Calculated properties

Task: estimate the r²SCAN + spin-orbit coupling + Boltzmann transport with a constant mean free path result for Y4RuCd (F-43m) (r2SCAN structure) (remark: the same calculation in r2SCAN missed its lab check).
Answer: 295 K Hall concentration (unsigned, from the mean Hall coefficient) 3.44 ×10²² cm⁻³ and Hall mobility μH at 295 K per nanometer of mean free path 0.281 cm²/(V s)